Computed values

When the (P_N + N_i) complex in α-GaN (charge -1, C1 symmetry) is calculated with PBEsol at r2SCAN's lattice, the phosphorus–nitrogen bond distance in the defect center is 1.696 angstrom.